{"formula": "Ni at the Σ13 (320)[001] symmetric tilt grain boundary in fcc Cu", "case": "substituting for Cu 1.3 Å from the boundary plane, one solute atom per 0.69 nm²", "xc": "r²SCAN", "remark": "this method missed its lab check", "solute binding energy relative to a substitutional site in bulk Cu, negative if bound [eV]": 0.06}